Computed values

## MnZrO3 (space group R3c)
r2SCAN+U results
mean on site force constant (Mn): 133 N/m
mean on site force constant (Zr): 337 N/m
mean on site force constant (O): 176 N/m

## ordered inverse spinel MgIn2O4 (space group P4_122)
DFT-r2SCAN results
mean on site force constant (Mg): 165 N/m
mean on site force constant (In): 284 N/m
mean on site force constant (O): 196 N/m